Compound & System & Theory & Remark & top zone-centre optical mode [cm^-1] \\
\hline
BiSbSTe$_2$ & ultrathin sheet, in-plane ε$_{xx}$ = ε$_{yy}$ = +4.5% & MACE-MPA-0+D3(BJ) (machine-learned potential) & without LO-TO splitting & 256 \\